{"compound": "NbGe", "system": "(001) film, thickness ~10 Å, Mn replacing the outermost Nb atoms", "method": "MS-PBEl", "density of electronic states g(E) within roughly 0.2 eV on either side of the Fermi level [states/eV per atom]": 0.600, "spin polarisation in the vicinity of the Fermi level [%]": -1.82, "maximum atom-resolved spin moment [μB]": 3.650}